DFT results

Crystal	Space group	Case	Method	⁶⁹Ga quadrupolar coupling constant C<sub>Q</sub> [MHz]	Spin density integrated over the atom's Voronoi cell [electrons]
wurtzite GaN	P6<sub>3</sub>mc	Na at the Ga position, charge 0, spin 1, about Cs symmetry, nucleus: Ga with 4 N at 1.93 to 1.94 Å, 1.94 Å from the atom with the most spin, mean of 2 alike, the lower in isotropic coupling's size of 2 such	PBEsol on HSE06 geometries	11.1	-0.002